Calculated properties

compound	space group	case	functional	remark	density of states within about 0.4 eV of the Fermi level [states/eV per atom]
Ca5Si3	Fmmm	Al replacing Si (Al_Si) (8-fold site), 1 in 12	PBEsol	doubtful	0.464
ordered W1.5Mo0.5CrN3	R3	-	PBE	-	0.616